First-principles data

monoclinic Co₃Pt₅GeSi₇ (Pm) was studied in DFT (r2SCAN), where its density of states within about 0.4 eV of the Fermi energy equals 0.231 states/eV per atom.

A S_As center in monoclinic Ga₃NPAs (Cm) (doped with 25% sulfur) was studied in DFT (PBE), where its density of states within about 0.4 eV of the Fermi energy equals 0.100 states/eV per atom.